Relaxed structures from a DFT study of an adatom of F on free-standing monolayer GeSe (puckered)

They can include metastable forms and reference structures, such as a clean host or a free molecule. Learned potentials proposed many of the starting structures, and made any amorphous part.

A slab (FGe50Se50, charge -1), relaxed in rev-vdW-DF2:
101
Lattice="19.7983 0 0 0 21.4263 0 0 0 19" pbc="T T F"
Se 17.819 19.641 6.95
Se 1.978 2.547 7.179
Se 5.934 2.547 7.175
Se 9.906 2.547 7.175
Se 13.861 2.547 7.179
Se 17.819 2.523 7.169
Ge 3.94 4.301 7.231
Ge 7.92 4.297 7.226
Ge 11.899 4.301 7.231
Ge 15.846 4.282 7.226
Ge 19.792 4.282 7.226
Se 1.973 6.852 7.172
Se 5.938 6.857 7.171
Se 9.901 6.857 7.171
Se 13.866 6.852 7.173
Se 17.819 6.853 7.177
Ge 3.959 8.61 7.239
Ge 7.919 8.622 7.24
Ge 11.88 8.61 7.239
Ge 15.843 8.611 7.248
Ge 19.794 8.611 7.248
Se 5.928 11.142 7.176
Se 9.911 11.142 7.176
Se 1.964 11.153 7.199
Se 13.875 11.153 7.199
Se 17.819 11.158 7.207
Se 1.962 15.437 7.223
Se 5.945 15.399 7.202
Se 9.894 15.399 7.202
Se 13.876 15.437 7.223
Se 1.974 19.641 7.206
Se 13.865 19.641 7.206
Se 5.937 19.692 7.201
Se 9.902 19.692 7.201
Ge 15.924 21.341 7.176
Ge 19.713 21.341 7.176
Ge 7.92 0.02 7.255
Ge -0.001 12.925 7.292
Ge 3.94 12.92 7.269
Ge 7.919 12.89 7.259
Ge 11.899 12.92 7.269
Ge 15.84 12.925 7.292
Se 17.819 15.451 7.263
Ge 3.935 17.156 7.279
Ge 7.919 17.152 7.265
Ge 11.904 17.155 7.278
Ge 3.927 21.419 7.254
Ge 11.912 21.419 7.254
Ge 15.91 17.27 7.37
Ge 19.729 17.27 7.37
Se 15.86 0.362 9.721
Se 19.778 0.362 9.721
Ge 1.931 2.128 9.697
Ge 13.908 2.128 9.697
Ge 17.819 2.109 9.694
Ge 5.924 2.168 9.693
Ge 9.915 2.168 9.693
Se 3.957 4.703 9.745
Se 7.92 4.7 9.738
Se 11.882 4.703 9.745
Se 15.842 4.692 9.742
Se 19.795 4.692 9.742
Ge 17.819 6.443 9.69
Ge 1.972 6.451 9.686
Ge 5.937 6.458 9.684
Ge 9.902 6.458 9.684
Ge 13.867 6.451 9.687
Ge 1.978 10.747 9.71
Ge 13.861 10.747 9.71
Ge 5.934 10.754 9.688
Ge 9.905 10.754 9.688
Ge 17.819 10.752 9.715
Ge 5.937 15.012 9.716
Ge 9.902 15.012 9.716
Ge 1.968 15.055 9.737
Ge 13.871 15.054 9.737
Ge 1.966 19.286 9.74
Ge 5.937 19.305 9.718
Ge 9.902 19.305 9.718
Ge 13.873 19.286 9.74
Se 3.949 0.41 9.764
Se 7.92 0.426 9.767
Se 11.89 0.41 9.764
Se 3.952 8.986 9.755
Se 7.92 8.996 9.754
Se 11.887 8.986 9.755
Se 15.842 8.989 9.766
Se 19.795 8.989 9.766
Se 7.92 13.248 9.78
Se -0.001 13.282 9.811
Se 3.961 13.266 9.785
Se 11.878 13.266 9.785
Se 15.84 13.282 9.811
Ge 17.819 15.051 9.774
Se 3.976 17.544 9.798
Se 11.863 17.544 9.798
Se 7.92 17.553 9.78
Se 0.033 17.52 9.892
Se 15.806 17.52 9.892
Ge 17.819 19.299 10.234
F 17.819 19.129 12.05
